First-principles data

Q: What does B3LYP-D4/C-PCM with no outer waters give for aqueous [Sn(HO2)(OH)5]²⁻ (octahedral, singlet, ligand bound by 1 O, protonated at O; ligand, in any protonation state: peroxide)?
A: The length of the tin–oxygen bond to the ligand is 2.158 Å, the shortest distance from Sn to a coordinated hydroxide oxygen is 2.071 Å and the longest Sn–OH bond length is 2.116 Å.

Q: What does B3LYP-D4/C-PCM with no outer waters give for [Sn(HO2)(OH)3(H2O)2](aq) (octahedral, singlet, ligand bound by 1 O, protonated at O; ligand, in any protonation state: peroxide)?
A: The length of the tin–oxygen bond to the ligand is 2.089 Å, the shortest distance from Sn to a coordinated hydroxide oxygen is 2.016 Å, the longest Sn–OH bond length is 2.023 Å, the shortest Sn–O_w bond distance is 2.286 Å and the d_max(Sn–OH2) is 2.306 Å.